Simulation summary

Within WC, the (100) surface of theta-Al2O3 (C2/m) (5.8 Å film) is found to have a conduction band minimum below the vacuum level of 3.0 eV. When Al2O3 (amorphous) is measured, the electron affinity is 3 eV.